Simulation summary

* amorphous Ge–Se–S (8 at.% Ge, 9 at.% Se and 83 at.% S): r²SCAN+rVV10 (remark: a learned potential made the glass; this method failed its lab check; its conductivities tend to be low) Allen-Feldman thermal conductivity at 600 K 0.151 W m⁻¹ K⁻¹